Simulation summary

VGe2O6 in C2/c, (001) surface, 7.8 Å film
functional: HSE06
remark: doubtful: the run may have ended in a false, metastable or unconverged electronic or spin state
E_vac − EF: 7.39 eV

(11-20)-oriented Zr4InSiC2 surface in P-6m2, 8.3 Å thick layer
functional: TM
E_vac − EF: 3.01 eV

(100)-oriented Sn4PSe3 surface in I4/mmm, 14.5 Å thick layer
functional: HSE06
E_vac − EF: 4.34 eV

Ti4Nb3Pt2, (10-10) film, about 8 Å thick (on the ordered crystal's own axes), with Au for the outermost Pt
functional: HSE06
remark: doubtful: this k-mesh is coarse for a metal
E_vac − EF: 3.87 eV

Co3Pt in I4/mmm, (100) surface, 7.2 Å film
functional: HSEsol
remark: doubtful: the cells may be in different spin or electronic states, so their differences needn't come from the stated change
E_vac − EF: 4.55 eV

(010)-oriented Sc2AgGa2 surface in C2/m, 6.3 Å thick layer
functional: r2SCAN+SOC
E_vac − EF: 4.06 eV

(110)-oriented Nb2RhCo surface in P4/mmm, 4.0 Å thick layer
functional: r2SCAN+rVV10
E_vac − EF: 4.23 eV

Hf3Ta2Se10 in C2/m, two-dimensional structure, 1-layer-thick film
functional: r2SCAN+D3(BJ)
E_vac − EF: 5.28 eV